Computed values

Calculations on trigonal Bi₃Cu₃Ni₂ (P3) with r²SCAN+rVV10 yield an atomic volume of 19.9 Å3/atom.

Calculations on MnGa2Si3 (P2) with r²SCAN yield an atomic volume of 15.5 Å3/atom.

With r²SCAN, we obtain for cubic InCu₆ (Fm3̄m) an atomic volume of 14.2 Å3/atom.

Calculations on CuF (Cmcm) with r²SCAN+U yield an atomic volume of 12.2 Å3/atom.

Calculations on monoclinic Y₃GeTaCl₅ (P2₁/m) with r²SCAN+rVV10 yield an atomic volume of 23.8 Å3/atom.

With r²SCAN+rVV10, we obtain for monoclinic aluminum telluride (Al₂Te₃) (C2/m) (no spin) an atomic volume of 32.9 Å3/atom.

With r²SCAN, we obtain for monoclinic MoTaO₄ (P2/c) an atomic volume of 11.5 Å3/atom.

Calculations on MoMn3As3 (C2/m) with r²SCAN+rVV10 yield an atomic volume of 16.2 Å3/atom.

With r²SCAN+rVV10, we obtain for triclinic Ta₂SbO₇ (P1) an atomic volume of 12.2 Å3/atom.

Calculations on orthorhombic AuMnSi₂ (Amm2) with r²SCAN yield an atomic volume of 15.1 Å3/atom.

With r²SCAN, we obtain for HgAu2In4Te8 (P-42m) an atomic volume of 35.3 Å3/atom.

Calculations on Ru2IrO6 (P42/mnm) with r²SCAN yield an atomic volume of 10.5 Å3/atom.